Simulation summary

rhombohedral Se₄TeZn₅ (R3m) by r2SCAN+rVV10 => theoretical least direct gap 0.98 eV
InSn3Te4 (P4/mmm), (210) surface by r2SCAN+rVV10 => surface energy 0.38 J/m2
triclinic FeMnO₆Ti₂ (P1) by r²SCAN => volume 10.6 Å³/atom
UMg2Rh5 (I4/mmm), face: (0 0 1) by r²SCAN => share of the equilibrium shape on {001} 8 %